Calculated properties

ZnO, Co substituting for Zn, charge +1, spin 2, about Cs symmetry, nucleus: Zn with 4 O at 1.96 to 2.02 Å, 3.24 Å from the atom with the most spin by PBEsol on HSE06 geometries (remark: not a gapped ground state in this method; the isotropic part lacks core polarization) → ⁶⁷Zn isotropic hyperfine interaction A_iso 0.45 MHz, Zn-67 anisotropic HFCC A_dip (A∥ = A_iso + 2A_dip) 0.38 MHz
monoclinic InGaZnO4 [No. 10], F-N pair (F_O–N_O), Ga and Zn ordered in rows, charge +1, spin 1/2, on the O site with 2 Ga and 2 Zn at a mean 2.03 Å and the O site with 3 In and 1 Zn at a mean 2.12 Å, about Cs symmetry, nucleus: Zn with 3 O at 1.94 to 2.15 Å, 1 N at 1.95 Å and 1 F at 2.20 Å, 1.95 Å from the atom with the most spin by DD-PBE0 on HSE06 geometries (remark: the isotropic part lacks core polarization) → ⁶⁷Zn isotropic hyperfine interaction A_iso -27.7 MHz, Zn-67 anisotropic HFCC A_dip (A∥ = A_iso + 2A_dip) -1.45 MHz
Si, Zn-O pair (Zn_Si–O_i), charge -1, spin 1/2, about Cs symmetry, nucleus: Zn with 4 Si at 2.34 to 2.48 Å, part of the defect, 2.48 Å from the atom with the most spin by PBEsol on HSE06 geometries (remark: the isotropic part lacks core polarization) → ⁶⁷Zn isotropic hyperfine interaction A_iso -1.59 MHz, Zn-67 anisotropic HFCC A_dip (A∥ = A_iso + 2A_dip) 8.96 MHz
β-Ga2O3 [C2/m], Zn on Ga's site, charge +1, spin 1, on the Ga site with 4 O at a mean 1.84 Å, about Cs symmetry, nucleus: Zn with 4 O at 1.85 to 2.01 Å, part of the defect, 2.01 Å from the atom with the most spin by DD-PBE0 on HSE06 geometries (remark: the isotropic part lacks core polarization) → ⁶⁷Zn isotropic hyperfine interaction A_iso -12.4 MHz, Zn-67 anisotropic HFCC A_dip (A∥ = A_iso + 2A_dip) 0.62 MHz